DFT results

formula, system, method, remark, result
"thermal ALD of molybdenum films on Mo(110) from MoF6, with HCHO as the second reactant", "doses: 10 Pa for 2 s then 100 Pa for 10 s, with 5 s purges", a mean-field microkinetic model on r²SCAN+rVV10//rev-vdW-DF2 (worse than guessing on published processes), "this model missed its lab check; saturation is unsure, as dense layers rebuild the surface; no growth of Mo, with solid MoF3 favoured; that may be false, as this functional puts deposition too far uphill", net Mo loading per cycle at T = 100 °C 0.00 atoms/nm²
thermal ALD of Mo3Si on Si-terminated Mo3Si(110) using MoF5 and then SiH3Cl, "doses: 10 Pa for 2 s then 100 Pa for 10 s, with 5 s purges", a mean-field microkinetic model on r²SCAN+rVV10//rev-vdW-DF2 (worse than guessing on published processes), "this model missed its lab check; growth from the precursor alone may be false; some by-products' volatility is assumed; saturation is unsure, as dense layers rebuild the surface; no growth of Mo3Si; that may be false, as this functional puts deposition too far uphill", net Mo loading per cycle at T = 100 °C 0.083 atoms/nm²; net Si loading per cycle at T = 100 °C 0.17 atoms/nm²
"thermal ALD of MoSi2 on the Si-terminated (112) face of MoSi2 in its tetragonal structure (MoCl5 pulse, then SiH4 pulse, then H2 pulse)", "doses: 10 Pa for 2 s then 100 Pa for 10 s then 100 Pa for 10 s, with 5 s purges", a mean-field microkinetic model on rev-vdW-DF2 (worse than guessing on published processes), "this model missed its lab check; some by-products' volatility is assumed; saturation is unsure, as dense layers rebuild the surface; etching; that may be false, as this functional puts deposition too far uphill; the amount may depend on the film's assumed reach", net Mo loading per cycle at T = 200 °C -2.6 atoms/nm²; net Si loading per cycle at T = 200 °C -5.2 atoms/nm²; net Mo loading per cycle at T = 300 °C -5.0 atoms/nm²; net Si loading per cycle at T = 300 °C -10 atoms/nm²; net Mo loading per cycle at T = 400 °C -5.0 atoms/nm²; net Si loading per cycle at T = 400 °C -10 atoms/nm²